We ran PBEsol on GdScSi (I4/mmm) and found that its mean density of states in a window of roughly ±0.2 eV centred on EF is 0.839 states/eV per atom, its spin polarization near the Fermi level is 13.85 % and its maximum local spin moment is 7.274 μB.
We ran WC on the Sc₄Pd₂Al(0001) surface (R3̄m, rhombohedral) (14.7 Å thick film) (remark: doubtful: it includes the strain energy of another functional's geometry) and found that its surface energy per unit area is 1.01 J m⁻².
We ran AM05 on the LaTi₂Rh₂(100) surface (I4/mmm, tetragonal) (8.5 Å thick film) and found that its mean density of states in a window of roughly ±0.2 eV centred on EF is 1.308 states/eV per atom.
When Rh₂InSn (I4/mmm, tetragonal) is calculated with WC (remark: without LO-TO splitting), the highest Γ-point phonon frequency is 178 cm-1.